Computed values

formula	symmetry	system	functional	remark	surface energy per unit area [J/m^2]
orthorhombic Au3Ag4 (010) surface	Immm, orthorhombic	8.2 Å thick layer	GGA-PBEsol	-	1.17
tetragonal SrIrCoSi2 (100) surface	I-4m2, tetragonal	8.0 Å thick layer	GGA-PBEsol	-	1.68
tetragonal RuCoNi (100) surface	I4mm, tetragonal	10.2 Å thick layer	HSE	doubtful: it includes the strain energy of another functional's geometry	2.13
trigonal CsKNa2Te2 (10-10) surface	P-3m1, trigonal	9.3 Å thick layer	mBEEF	doubtful: it includes the strain energy of another functional's geometry	0.50
orthorhombic CuZn3Ga (100) surface	Cmcm, orthorhombic	4.3 Å thick layer	PET-OMat-S (machine-learned potential)	-	0.72
tetragonal SrFeCoSi2 (100) surface	I-4m2, tetragonal	7.9 Å thick layer	HISS	doubtful: it includes the strain energy of another functional's geometry	0.41
tetragonal Cs2PtHgBr6 (100) surface	I4/mmm, tetragonal	3.9 Å thick layer	PET-OMat-S (machine-learned potential)	-	0.09
orthorhombic EuCrO3 (001) surface	Pnma, orthorhombic	8.0 Å thick layer	GGA-PBEsol	not the ground state; doubtful: a label or description may not fit the structure that was computed	1.28
trigonal CaTlSbCl6 (11-20) surface	P312, trigonal	7.0 Å thick layer	mBEEF	doubtful: it includes the strain energy of another functional's geometry	0.20
tetragonal ZnAs2 (zinc diarsenide)	P4_32_12, tetragonal	(001) face, 4.8 Å thick layer	r²SCAN	-	0.44
MnCo3Ga2	Cmmm	(010) surface, 11.9 Å film	SevenNet-0 (machine-learned potential)	-	1.27
tetragonal MnFe2Ni3 (101) surface	P4/mmm, tetragonal	9.5 Å thick layer	GGA-PBEsol	-	2.85